Calculated properties

At the PBEsol level, a MgZnO2(11-20) slab [P3m1] (film thickness 8.2 Å) shows a calculated band gap of 1.97 eV. When Mg0.5Zn0.5O (alloy) is measured, the band gap is 4.5 eV (film, metastable solid solution).